Calculated properties

1. (100)-oriented tetragonal VMoTaO$_6$ surface in P$\bar{4}$2$_1$m, 7.1 Å film: DFT-HSE06 (remark: doubtful: differences from other cells or methods may come from unequal k-meshes, smearings or other settings) largest on-site spin moment 1.428 Bohr magnetons